DFT results

Calculations on the reaction C4H10O3P* + H2O → BuPO3H2 + OH* at a full inhibitor layer of butylphosphonic acid (bound by BuPO3H2 → PC4H10O3* + ½ H2; 4.8 per nm²) on bare Pt(111) (1.67 nm² cell) with r²SCAN+rVV10 yield a net Bader charge of the reacting Pt atom at the TS of 0.04 e, a net Bader charge of the reacting C atom at the TS of -0.20 e, a net Bader charge of the reacting O atom at the TS of -1.02 e and a net Bader charge of the reacting H atom at the TS of 0.30 e.